DFT results

When ZrTeS (R3m) is calculated with r2SCAN+rVV10, the calculated Eg is 0.00 eV.
When CaMgPd2Ga2 (P-3m1) is calculated with DFT-r2SCAN, the magnitude of CQ(Mg) is 4.92 MHz, the highest-frequency Mg NQR line is 1.47 MHz, the principal component of the electric field gradient at the palladium site is 3.15 ×10²¹ V/m², the EFG asymmetry (Pd) is 0.00, the magnitude of CQ(Pd) is 50.3 MHz and the highest-frequency Pd NQR line is 15.1 MHz.